According to HSE06 on r2SCAN geometries, an O atom (bonded to 3 In at 2.11 to 2.13 Å) in reduced-density amorphous InGaZnO$_{4}$ (ρ = 5.53 g cm⁻³) (non-defective cell, melt-quench realization 7) (remark: such values missed their lab check; a learned potential made the glass) has a ¹⁷O QCC (C_Q) of 5.66 MHz.